ordered InTe0.5S0.5 [Fmmm, orthorhombic], shear strain of +2.4% between the [100] and [010] directions by DFT-LDA → energy difference ΔE with respect to the unstrained lattice 0.337 meV atom⁻¹, shear stress 0.160 GPa